Calculated properties

hydroxylated (1-102) surface of α-Al2O3, with 4.1 terminal and 4.1 bridging OH per square nanometre, ordered monolayer of the aminosilane C12H29NSi (O-H* + R-SiMe2(NMe2) → O-SiMe2R* + HNMe2, R = octyl), Γ = 2.74 molecules nm⁻², 2/cell by optB88-vdW on rev-vdW-DF2 geometries (remark: this kind of calculation missed its lab check; such changes were mostly too negative) => change in work function on coating (the step in the vacuum level, with no band bending) 0.18 eV
pristine Cu(100), ordered monolayer of the thiol C6H5F9S (R-SH → RS* + ½ H2, R = 1H,1H,2H,2H-perfluorohexyl), Γ = 3.16 molecules nm⁻², 1/cell by BEEF-vdW on rev-vdW-DF2 geometries (remark: this kind of calculation missed its lab check; without the metal adatoms that real thiolates bind; such changes were mostly too negative) => change in work function on coating 0.27 eV
clean GaN(10-10) surface, ordered monolayer of the thiol C6H6S (R-SH → RS* + H*, R = phenyl, H* on a surface anion), Γ = 3.04 molecules nm⁻², 1/cell by rev-vdW-DF2 (remark: this kind of calculation missed its lab check; such changes were mostly too negative) => change in work function on coating (the step in the vacuum level, with no band bending) -0.28 eV
pristine (110) surface of rutile TiO2, ordered monolayer of the amine C4H11N (R-NH2 → RNH2*, R = butyl), Γ = 3.49 molecules nm⁻², 2/cell by BEEF-vdW on rev-vdW-DF2 geometries (remark: this kind of calculation missed its lab check; sensitive to the slab's thickness; such changes were mostly too negative) => change in work function on coating (the step in the vacuum level, with no band bending) -2.05 eV
pristine Nb(110), ordered monolayer of the amine C4H11N (R-NH2 → RNH2*, R = butyl), Γ = 5.21 molecules nm⁻², 2/cell by optB88-vdW on rev-vdW-DF2 geometries (remark: this kind of calculation missed its lab check; such changes were mostly too negative; noisy by about 0.05 eV) => change in work function on coating -2.79 eV
clean wurtzite ZnO(10-10) slab, ordered monolayer of the phosphonic acid C11H25O4P (R-PO(OH)2 → RPO3H* + H*, R = 11-hydroxyundecyl, H* on a surface anion), Γ = 2.39 molecules nm⁻², 2/cell by BEEF-vdW on rev-vdW-DF2 geometries (remark: this kind of calculation missed its lab check; such changes were mostly too negative; protons moved, so the layer isn't quite the equation's product) => change in work function on coating (the step in the vacuum level, with no band bending) 0.37 eV
clean NiAl(110) surface, ordered monolayer of the phosphonic acid C18H39O3P (R-PO(OH)2 → RPO3H* + ½ H2, R = octadecyl), Γ = 4.33 molecules nm⁻², 1/cell by BEEF-vdW on rev-vdW-DF2 geometries (remark: this kind of calculation missed its lab check; such changes were mostly too negative) => change in work function on coating -1.87 eV
bare Ir(111), ordered monolayer of the thiol C11H24S (R-SH → RS* + ½ H2, R = undecyl), 5.24 molecules per nm², 1 per cell by optB88-vdW on rev-vdW-DF2 geometries (remark: this kind of calculation missed its lab check; such changes were mostly too negative; noisy by about 0.05 eV) => change in work function on coating -2.34 eV
bare Al(111), ordered monolayer of the phosphonic acid C18H39O3P (R-PO(OH)2 → RPO3H* + ½ H2, R = octadecyl), 3.63 molecules per nm², 1 per cell by optB88-vdW on rev-vdW-DF2 geometries (remark: this kind of calculation missed its lab check; such changes were mostly too negative; noisy by about 0.05 eV; a thicker slab binds a little more weakly) => change in work function on coating -1.65 eV
bare RuO2(110), ordered monolayer of the phosphonic acid C8H19O3P (R-PO(OH)2 → RPO3H* + H*, R = octyl, H* on a surface anion), 3.4 molecules per nm², 2 per cell by r2SCAN+rVV10 on rev-vdW-DF2 geometries (remark: this kind of calculation missed its lab check; r2SCAN+rVV10's magnetism here may be an artefact; such changes were mostly too negative; without spin, though the layer may be magnetic) => change in work function on coating -0.20 eV
bare m-ZrO2(-111) surface, ordered monolayer of the carboxylic acid C8H8O2 (R-COOH → RCOO* + H*, R = benzyl, H* on a surface anion), Γ = 2.25 molecules nm⁻², 1/cell by optB88-vdW on rev-vdW-DF2 geometries (remark: this kind of calculation missed its lab check; such changes were mostly too negative) => change in work function on coating (the step in the vacuum level, with no band bending) -1.13 eV
pristine Pt(111), ordered monolayer of the carboxylic acid C12H25NO2 (R-COOH → RCOO* + ½ H2, R = 11-aminoundecyl), Γ = 3.75 molecules nm⁻², 1/cell by BEEF-vdW on rev-vdW-DF2 geometries (remark: this kind of calculation missed its lab check; such changes were mostly too negative) => change in work function on coating -2.65 eV
bare ZrN(100), ordered monolayer of the amine C6H7N (R-NH2 → RNH2*, R = phenyl), 3.82 molecules per nm², 2 per cell by rev-vdW-DF2 (remark: this kind of calculation missed its lab check; such changes were mostly too negative) => change in work function on coating -0.51 eV
pristine Co(0001), ordered monolayer of the carboxylic acid C12H22O2 (R-COOH → RCOO* + ½ H2, R = undec-10-enyl), Γ = 5.44 molecules nm⁻², 2/cell by rev-vdW-DF2 (remark: this kind of calculation missed its lab check; such changes were mostly too negative) => change in work function on coating -1.24 eV
pristine Ag(111), ordered monolayer of the alcohol C10H5F17O (R-OH → RO* + ½ H2, R = 1H,1H,2H,2H-perfluorodecyl), Γ = 2.32 molecules nm⁻², 1/cell by BEEF-vdW on rev-vdW-DF2 geometries (remark: this kind of calculation missed its lab check; such changes were mostly too negative) => change in work function on coating 0.05 eV
bare Au(111), ordered monolayer of the phosphonic acid C6H2F5O3P (R-PO(OH)2 → RPO3H* + ½ H2, R = pentafluorophenyl), 3.92 molecules per nm², 2 per cell by rev-vdW-DF2 (remark: this kind of calculation missed its lab check; such changes were mostly too negative; without the herringbone reconstruction) => change in work function on coating 0.57 eV
pristine Pd(111), ordered monolayer of the phosphonic acid C10H6F17O3P (R-PO(OH)2 → RPO3H* + ½ H2, R = 1H,1H,2H,2H-perfluorodecyl), Γ = 3.05 molecules nm⁻², 1/cell by r2SCAN+rVV10 on rev-vdW-DF2 geometries (remark: this kind of calculation missed its lab check; r2SCAN+rVV10's magnetism here may be an artefact; such changes were mostly too negative) => change in work function on coating 0.57 eV
uncoated θ-TaN(0001) whose outermost layer is Ta, ordered monolayer of the carboxylic acid C9H18O2 (R-COOH → RCOO* + ½ H2, R = octyl), Γ = 3.84 molecules nm⁻², 2/cell by rev-vdW-DF2 (remark: this kind of calculation missed its lab check; such changes were mostly too negative; a carboxylate has bent over, and binds through its carbon too) => change in work function on coating -2.35 eV
bare tetragonal SrTiO3(001), SrO-ended, ordered monolayer of the sulfonic acid C4H10O3S (R-SO3H → RSO3* + H*, R = butyl, H* on a surface anion), 2.2 molecules per nm², 2 per cell by rev-vdW-DF2 (remark: this kind of calculation missed its lab check; such changes were mostly too negative) => change in work function on coating (the step in the vacuum level, with no band bending) 1.16 eV
clean MgO(100) surface, ordered monolayer of the sulfonic acid C18H38O3S (R-SO3H → RSO3* + H*, R = octadecyl, H* on a surface anion), Γ = 3.25 molecules nm⁻², 2/cell by BEEF-vdW on rev-vdW-DF2 geometries (remark: this kind of calculation missed its lab check; such changes were mostly too negative) => change in work function on coating (the step in the vacuum level, with no band bending) 1.10 eV
pristine Ta(110), ordered monolayer of the phosphonic acid C8H19O3P (R-PO(OH)2 → RPO3* + H2, R = octyl), Γ = 3.72 molecules nm⁻², 2/cell by BEEF-vdW on rev-vdW-DF2 geometries (remark: this kind of calculation missed its lab check; such changes were mostly too negative) => change in work function on coating -2.27 eV
pristine Ni(111), ordered monolayer of the sulfonic acid C6H6O3S (R-SO3H → RSO3* + ½ H2, R = phenyl), Γ = 4.81 molecules nm⁻², 2/cell by rev-vdW-DF2 (remark: this kind of calculation missed its lab check; such changes were mostly too negative) => change in work function on coating -2.73 eV
clean AlN(10-10) surface, ordered monolayer of the thiol C6H6S (R-SH → RS* + H*, R = phenyl, H* on a surface anion), Γ = 3.24 molecules nm⁻², 1/cell by optB88-vdW on rev-vdW-DF2 geometries (remark: this kind of calculation missed its lab check; such changes were mostly too negative) => change in work function on coating (the step in the vacuum level, with no band bending) -0.45 eV
pristine (110) surface of rutile SnO2, ordered monolayer of the thiol C7H8S (R-SH → RS* + H*, R = benzyl, H* on a surface anion), Γ = 4.66 molecules nm⁻², 2/cell by BEEF-vdW on rev-vdW-DF2 geometries (remark: this kind of calculation missed its lab check; sensitive to the slab's thickness; such changes were mostly too negative; may be far off, as the layer closes the slab's gap) => change in work function on coating (the step in the vacuum level, with no band bending) -2.59 eV
hydroxylated α-quartz SiO2(0001) (9.7 geminal silanols/nm²), ordered monolayer of the silanetriol C11H27NO3Si (O-H* + R-Si(OH)3 → O-Si(OH)2R* + H2O, R = 11-aminoundecyl), Γ = 3.25 molecules nm⁻², 2/cell by BEEF-vdW on rev-vdW-DF2 geometries (remark: this kind of calculation missed its lab check; such changes were mostly too negative; the silanes aren't cross-linked) => change in work function on coating (the step in the vacuum level, with no band bending) 0.35 eV
Si(111), with one OH on each top Si atom, ordered monolayer of the aminosilane C14H16F17NSi (O-H* + R-SiMe2(NMe2) → O-SiMe2R* + HNMe2, R = 1H,1H,2H,2H-perfluorodecyl), 3.13 molecules per nm², 2 per cell by BEEF-vdW on rev-vdW-DF2 geometries (remark: this kind of calculation missed its lab check; such changes were mostly too negative) => change in work function on coating (the step in the vacuum level, with no band bending) 0.72 eV
bare m-HfO2(001) surface, ordered monolayer of the thiol C6H5F9S (R-SH → RS* + H*, R = 1H,1H,2H,2H-perfluorohexyl, H* on a surface anion), Γ = 1.9 molecules nm⁻², 1/cell by BEEF-vdW on rev-vdW-DF2 geometries (remark: this kind of calculation missed its lab check; such changes were mostly too negative; the surface may rebuild to a lower form; includes a rearrangement of the surface) => change in work function on coating (the step in the vacuum level, with no band bending) -0.09 eV
unpassivated (010) face of β-Ga2O3, ordered monolayer of the alcohol C4H10O (R-OH → RO* + H*, R = butyl, H* on a surface anion), Γ = 1.46 molecules nm⁻², 1/cell by BEEF-vdW on rev-vdW-DF2 geometries (remark: this kind of calculation missed its lab check; such changes were mostly too negative; includes a rearrangement of the surface) => change in work function on coating (the step in the vacuum level, with no band bending) -0.12 eV
clean TiN(100) surface, ordered monolayer of the thiol C11H22S (R-SH → RS* + ½ H2, R = undec-10-enyl), Γ = 4.48 molecules nm⁻², 2/cell by optB88-vdW on rev-vdW-DF2 geometries (remark: this kind of calculation missed its lab check; such changes were mostly too negative; noisy by about 0.05 eV) => change in work function on coating 1.52 eV
pristine Mo(110), ordered monolayer of the thiol C7H8S (R-SH → RS* + ½ H2, R = benzyl), Γ = 4.09 molecules nm⁻², 2/cell by BEEF-vdW on rev-vdW-DF2 geometries (remark: this kind of calculation missed its lab check; such changes were mostly too negative) => change in work function on coating -1.32 eV
clean TiC(100) surface, ordered monolayer of the carboxylic acid C5H10O2 (R-COOH → RCOO* + ½ H2, R = butyl), Γ = 4.29 molecules nm⁻², 2/cell by BEEF-vdW on rev-vdW-DF2 geometries (remark: this kind of calculation missed its lab check; such changes were mostly too negative) => change in work function on coating -0.23 eV
bare W(110), ordered monolayer of the phosphonic acid C11H23O3P (R-PO(OH)2 → RPO3H* + ½ H2, R = undec-10-enyl), 4.72 molecules per nm², 1 per cell by r2SCAN+rVV10 on rev-vdW-DF2 geometries (remark: this kind of calculation missed its lab check; such changes were mostly too negative) => change in work function on coating -2.85 eV